First-principles data

Within r2SCAN, PdAu3Zn6 in P2_1/m is found to have an electronic density of states N(EF) with SO coupling of 0.26 per eV per atom.
Within r2SCAN, NaCrPaS4 in Imma is found to have an electronic density of states N(EF) with SO coupling of 0.42 per eV per atom.
Within r2SCAN, HfIrAl in Cmcm is found to have an electronic density of states N(EF) with SO coupling of 0.40 per eV per atom and an atomization energy per atom with SOC of 6.34 eV atom⁻¹.
Within r2SCAN, ordered RhSb0.5As0.5 in Pmc2_1 is found to have an electronic density of states N(EF) with SO coupling of 0.40 per eV per atom.
Within r2SCAN, Fe14IrZn in Cmmm is found to have an electronic density of states N(EF) with SO coupling of 0.48 per eV per atom and an atomization energy per atom with SOC of 4.56 eV atom⁻¹.
Within r2SCAN, MoFePt2 in I4/mmm is found to have an electronic density of states N(EF) with SO coupling of 0.58 per eV per atom.
CrTa4Te4 in Pbam was studied in r2SCAN+rVV10, where its electronic density of states N(EF) with SO coupling equals 0.31 per eV per atom.
Within r2SCAN, HfNb2Ga2 in P4/mbm is found to have an electronic density of states N(EF) with SO coupling of 0.61 per eV per atom.
HfPd2Si2 in I4/mmm was studied in r2SCAN, where its electronic density of states N(EF) with SO coupling equals 0.42 per eV per atom.
Ag3TeS3 in P2_1/m was studied in r2SCAN, where its electronic density of states N(EF) with SO coupling equals 0.27 per eV per atom.
Within r2SCAN, Ta2Fe21B6 in Fm-3m is found to have an electronic density of states N(EF) with SO coupling of 0.65 per eV per atom and an atomization energy per atom with SOC of 5.31 eV atom⁻¹.
BaSrCa2Pt in P4/mmm was studied in r2SCAN, where its electronic density of states N(EF) with SO coupling equals 0.68 per eV per atom.